DFT results

compound, system, theory, Ga–Br Wiberg BO, lowest Ga–OH2 Wiberg bond index, highest Wiberg bond index (WBI) between Ga and a coordinated water molecule
aqueous-phase [GaBr(H2O)5]2+, "geometry: octahedral, multiplicity: 1", ωB97M-V/SMD//B3LYP-D4 with no outer waters, 0.85, 0.36, 0.38